Simulation summary

| formula | method | remark | supersaturation (μ − μ_sat) [eV] |
|---|---|---|---|
| 10^17.6 cm⁻³ Be-doped GaAs from growth at 600 °C and anion share 0.5 | HSE (33% exact exchange) defect and phase energies with PBEsol corrections in mass action | - | -0.684 |
| 4H polytype of SiC containing 10^20.15 Ga dopant atoms/cm³ after growth at 2200 °C with anion share 1 | VASP (PBEsol with hybrid band edges) | - | 0.537 |
| crystal of GaAs with zinc doping of 10^18.5 per cm³, thermally annealed at 450 °C following 750 °C growth at anion share 0.5 under hydrogen at 10^−1 bar | HSE (33% exact exchange) defect and phase energies with PBEsol corrections in mass action | - | -0.557 |
| CuAlO2, doped with 10^20.59 cm⁻³ Mg and 10^17.4 cm⁻³ Ag, grown at 1100 °C with anion share 0.6 and copper share 1 and 10^−0.5 bar of hydrogen | VASP (PBEsol with hybrid band edges) | hydrogen from H2 or its compound with the anion, whichever gives it the lower chemical potential | -0.152 |
| GaSe, doped with 10^20.7 cm⁻³ P, grown at 500 °C with anion share 1 and 10^0 bar of hydrogen, annealed at 500 °C | HSE06 defect and phase energies in mass-action equilibrium | - | 0.493 |
| ZnTe with 20% MgTe, doped with 10^18 cm⁻³ Li, grown at 800 °C with anion share 1 and 10^−1 bar of hydrogen, annealed at 500 °C | HSE (33% exact exchange) defect and phase energies in mass action | - | -0.560 |
| GaAs–AlAs mixed crystal with 40% AlAs and Be impurities at a density of 10^19.5 cm⁻³ (growth conditions: 900 °C, anion share 0.7) | HSE (33% exact exchange) defect energies in mass action | - | -0.0802 |
| GaP with 10% AlP, doped with 10^19 cm⁻³ Be, grown at 1000 °C with anion share 0.4 | HSE (33% exact exchange) defect and phase energies in mass action | - | -0.175 |
| 550 °C-annealed GaAs with a GaP content of 20% and beryllium doping of 10^19.3 cm⁻³ (growth conditions: 1000 °C, anion share 0.57, 10^−1 bar hydrogen) | HSE (33% exact exchange) defect energies in mass action | - | -0.432 |
| crystal of CuGaO2 with magnesium doping of 10^20.3 per cm³, thermally annealed at 575 °C following 575 °C growth at anion share 0.75 and copper share 1 under hydrogen at 10^−1 bar | Our DFT code (r2SCAN) | hydrogen from H2 or its compound with the anion, whichever gives it the lower chemical potential | -0.460 |
| cubic BN, doped with 10^19 cm⁻³ Mg, grown at 1700 °C with anion share 1 | Our DFT code (r2SCAN) | - | 3.45 |
| GaSe, doped with 10^17.6 cm⁻³ Zn and 10^18.7 cm⁻³ Sn, grown at 350 °C with anion share 0.75 | Our DFT code (r2SCAN) | - | 0.920 |
| 39% CuAlS2-alloyed CuGaS2:P (N_P = 10^19 cm⁻³, T_growth = 950 °C, anion share = 1, Cu share = 1) | VASP (PBEsol) | - | 0.513 |
| crystal of GaP with magnesium doping of 10^16.9 per cm³, thermally annealed at 550 °C following 720 °C growth at anion share 0.5 under hydrogen at 10^−1 bar | HSE (33% exact exchange) defect and phase energies in mass action | - | -0.149 |
| Mg-doped CuAlO2 (10^20.7 cm⁻³) grown at 1100 °C with an anion share of 0.8 and a Cu share of 1 | VASP (PBEsol with hybrid band edges) | - | -0.0328 |
| ZnTe, doped with 10^18.02 cm⁻³ Cu, grown at 550 °C with anion share 1 | HSE (33% exact exchange) defect and phase energies in mass action | - | -0.521 |